When Cd<sub>2</sub>Ba<sub>2</sub>P (R-3m) is calculated with DFT-r2SCAN, the min. plasma freq. over all directions is 1.30 eV, the largest plasma energy ħω_p along any direction is 3.36 eV, the rms Fermi velocity is 4.52 10⁵ m/s, the ρλ is 31.7 10⁻¹⁶ Ω m², the resistivity × electron MFP, best axis is 22.5 10⁻¹⁶ Ω m² and the ρ × λ (worst-case axis) is 173.6 10⁻¹⁶ Ω m².
We ran DFT-PBEsol on MoTa<sub>2</sub>BC<sub>2</sub> (Cmcm) and found that its min. plasma freq. over all directions is 3.09 eV, its largest plasma energy ħω_p along any direction is 5.72 eV, its rms Fermi velocity is 5.71 10⁵ m/s, its ρλ is 12.8 10⁻¹⁶ Ω m², its resistivity × electron MFP, best axis is 10.4 10⁻¹⁶ Ω m² and its ρ × λ (worst-case axis) is 23.9 10⁻¹⁶ Ω m².
When Pd<sub>2</sub>Th (I4/mmm) is calculated with DFT-PBE, the min. plasma freq. over all directions is 3.25 eV, the largest plasma energy ħω_p along any direction is 4.90 eV, the rms Fermi velocity is 6.23 10⁵ m/s, the ρλ is 16.1 10⁻¹⁶ Ω m², the resistivity × electron MFP, best axis is 13.1 10⁻¹⁶ Ω m² and the ρ × λ (worst-case axis) is 28.8 10⁻¹⁶ Ω m².
We ran DFT-PBE on ScZr3Cd4 (I4/mmm) and found that its min. plasma freq. over all directions is 2.05 eV, its largest plasma energy ħω_p along any direction is 2.27 eV, its rms Fermi velocity is 1.98 10⁵ m/s, its ρλ is 22.8 10⁻¹⁶ Ω m², its resistivity × electron MFP, best axis is 22.0 10⁻¹⁶ Ω m² and its ρ × λ (worst-case axis) is 24.5 10⁻¹⁶ Ω m².
When Fe<sub>3</sub>Ge (Pm-3m) is calculated with DFT-PBE, the min. plasma freq. over all directions is 3.63 eV, the largest plasma energy ħω_p along any direction is 3.63 eV, the rms Fermi velocity is 2.93 10⁵ m/s, the ρλ is 11.7 10⁻¹⁶ Ω m², the resistivity × electron MFP, best axis is 11.7 10⁻¹⁶ Ω m² and the ρ × λ (worst-case axis) is 11.7 10⁻¹⁶ Ω m².
When GaRh<sub>2</sub>Fe<sub>3</sub> (P-3m1) is calculated with DFT-PBE, the min. plasma freq. over all directions is 3.74 eV, the largest plasma energy ħω_p along any direction is 4.08 eV, the rms Fermi velocity is 5.87 10⁵ m/s, the ρλ is 20.8 10⁻¹⁶ Ω m², the resistivity × electron MFP, best axis is 20.1 10⁻¹⁶ Ω m² and the ρ × λ (worst-case axis) is 22.2 10⁻¹⁶ Ω m².
We ran DFT-r2SCAN on AuYGe (P-6m2) and found that its min. plasma freq. over all directions is 1.35 eV, its largest plasma energy ħω_p along any direction is 1.79 eV, its rms Fermi velocity is 5.14 10⁵ m/s, its ρλ is 108.6 10⁻¹⁶ Ω m², its resistivity × electron MFP, best axis is 102.5 10⁻¹⁶ Ω m² and its ρ × λ (worst-case axis) is 123.2 10⁻¹⁶ Ω m².
We ran DFT-r2SCAN on Cu<sub>4</sub>KP<sub>2</sub> (R-3m) and found that its min. plasma freq. over all directions is 0.24 eV, its largest plasma energy ħω_p along any direction is 4.97 eV, its rms Fermi velocity is 6.77 10⁵ m/s, its ρλ is 21.4 10⁻¹⁶ Ω m², its resistivity × electron MFP, best axis is 14.3 10⁻¹⁶ Ω m² and its spin polarization of the current (negative for minority spin) is 0.0 %.
When Ba2HgCd2Bi3 (Cmcm) is calculated with r²SCAN+rVV10, the min. plasma freq. over all directions is 0.67 eV, the maximum plasma frequency is 4.21 eV, the rms Fermi velocity is 6.81 10⁵ m/s, the ρλ is 39.1 10⁻¹⁶ Ω m², the resistivity × electron MFP, best axis is 25.3 10⁻¹⁶ Ω m² and the ρ × λ (worst-case axis) is 444.8 10⁻¹⁶ Ω m².
When ReScB<sub>2</sub> (Pnma) is calculated with DFT-PBE, the min. plasma freq. over all directions is 1.05 eV, the largest plasma energy ħω_p along any direction is 1.52 eV, the rms Fermi velocity is 2.57 10⁵ m/s, the ρλ is 78.2 10⁻¹⁶ Ω m², the resistivity × electron MFP, best axis is 64.5 10⁻¹⁶ Ω m² and the ρ × λ (worst-case axis) is 105.4 10⁻¹⁶ Ω m².
When AcBiI (Cmcm) is calculated with r²SCAN+rVV10, the min. plasma freq. over all directions is 0.30 eV, the largest plasma energy ħω_p along any direction is 5.78 eV, the rms Fermi velocity is 12.05 10⁵ m/s, the ρλ is 63.2 10⁻¹⁶ Ω m², the resistivity × electron MFP, best axis is 22.2 10⁻¹⁶ Ω m² and the spin polarization of the current (negative for minority spin) is 0.0 %.
We ran r²SCAN+rVV10 on Ga<sub>2</sub>Ru (I4/mmm) and found that its min. plasma freq. over all directions is 1.58 eV, its largest plasma energy ħω_p along any direction is 1.85 eV, its rms Fermi velocity is 3.77 10⁵ m/s, its ρλ is 80.6 10⁻¹⁶ Ω m², its resistivity × electron MFP, best axis is 68.5 10⁻¹⁶ Ω m² and its ρ × λ (worst-case axis) is 88.3 10⁻¹⁶ Ω m².
We ran r²SCAN+rVV10 on Nb<sub>4</sub>C<sub>3</sub> (Pm-3m) and found that its min. plasma freq. over all directions is 4.23 eV, its largest plasma energy ħω_p along any direction is 4.23 eV, its rms Fermi velocity is 3.81 10⁵ m/s, its ρλ is 11.4 10⁻¹⁶ Ω m², its resistivity × electron MFP, best axis is 11.4 10⁻¹⁶ Ω m² and its ρ × λ (worst-case axis) is 11.4 10⁻¹⁶ Ω m².
We ran DFT-r2SCAN on Nb<sub>3</sub>Sb (Pm-3n) and found that its min. plasma freq. over all directions is 2.35 eV, its largest plasma energy ħω_p along any direction is 2.35 eV, its rms Fermi velocity is 3.47 10⁵ m/s, its ρλ is 32.5 10⁻¹⁶ Ω m², its resistivity × electron MFP, best axis is 32.5 10⁻¹⁶ Ω m² and its ρ × λ (worst-case axis) is 32.5 10⁻¹⁶ Ω m².
When thorium dicarbide (ThC<sub>2</sub>) (P3<sub>1</sub>21) is calculated with DFT-PBEsol, the min. plasma freq. over all directions is 2.51 eV, the largest plasma energy ħω_p along any direction is 5.95 eV, the rms Fermi velocity is 6.41 10⁵ m/s, the ρλ is 12.9 10⁻¹⁶ Ω m², the resistivity × electron MFP, best axis is 9.4 10⁻¹⁶ Ω m² and the ρ × λ (worst-case axis) is 47.6 10⁻¹⁶ Ω m².
We ran DFT-PBE on Y<sub>5</sub>Ge<sub>3</sub> (P6<sub>3</sub>/mcm) and found that its min. plasma freq. over all directions is 1.57 eV, its largest plasma energy ħω_p along any direction is 1.74 eV, its rms Fermi velocity is 2.17 10⁵ m/s, its ρλ is 43.1 10⁻¹⁶ Ω m², its resistivity × electron MFP, best axis is 33.1 10⁻¹⁶ Ω m² and its ρ × λ (worst-case axis) is 50.9 10⁻¹⁶ Ω m².